Simulation summary

Formula  System  Method  Remark  Intrinsic-atomic-orbital (IAO) charge of Hf (ground state) [e]
amorphous HfO2 on amorphous Al2O3  Hf atom (bonded to 6 O at 1.99 to 2.61 Å; 3.7 Å from the defect's centre; 0.6 Å into the amorphous HfO2 from the interface) at an O vacancy (charge +1; spin moment 1 μB; 4.1 Å into the amorphous HfO2 from the interface) in a stack  hybrid DFT (HSE06)  one small model of the interface; includes a wider rearrangement of the stack  1.65